First-principles data

MACE-MPA-0 (machine-learned potential) run on Mg2ScAl3O8 (R-3m, #166) finished: C44 = 76.37 GPa, Voigt-Reuss-Hill Poisson ratio ν_VRH = 0.282, polycrystalline longitudinal sound velocity = 9.144 km/s, aggregate shear-wave velocity V_S = 5.040 km/s, Debye temperature from elastic constants = 767.5 K
HSE06@PBE run on α-Zn3P2 (P42/nmc) finished: theoretical direct gap E_g,dir = 1.006 eV [expt.: band gap 1.5 eV (300 K, direct)]